First-principles data

| formula | space group | case | functional | remark | result |
|---|---|---|---|---|---|
| ordered NiSi0.25Ge0.75 | Pm | -2.4% (100) biaxial strain | LDA | - | volume 12.2 Å³/atom |
| Sc4In3YN8 | Pm | +1.6% biaxial strain in the (001) plane | r2SCAN | doubtful | energy relative to the unstrained cell 8.036 meV/atom |
| Ti2HfSr3O9 | P4/mmm | - | PBEsol | - | calculated smallest direct gap 2.062 eV |
| ordered TaWSe3.5Te0.5 | P3m1 | - | r2SCAN+rVV10 | - | density of states within about 0.4 eV of the Fermi level 0.348 states/eV per atom |
| AlHf2NbO8 | I-4 | - | PET-OMat-S (machine-learned potential) | - | lowest optical phonon at the zone centre (negative if imaginary) 82.42 cm⁻¹ |
| ordered Cd0.5Zn0.5Te | P3m1 | -3% strain applied along the [11-20] axis | LDA | - | volume 29.2 Å³/atom |
| ordered Na0.5Li0.5NbO3 | R3 | - | MACE-MPA-0+D3(BJ) (machine-learned potential) | - | volume 11.6 Å³/atom |
| Zn2YLaCs2Te6 | C2/m | +1% strain applied along the [001] axis | PBE | - | hole mass (harmonic mean over directions) 0.425 m_e; energy relative to the unstrained cell 0.550 meV/atom; uniaxial stress, positive in tension 0.451 GPa |